Calculated properties

Task: estimate the r2SCAN result for ZnCdO2 (space group P4/mmm).
Answer: isotropic shear modulus μ (Hill approximation) 60.39 GPa, Hill-averaged Young's modulus 161.5 GPa, mixing energy relative to CdO and ZnO in the Fm-3m structure 116.6 meV per atom, νH 0.337, longitudinal wave speed cL in a polycrystal 5.712 km s⁻¹ and S-wave velocity of the polycrystalline material 2.832 km s⁻¹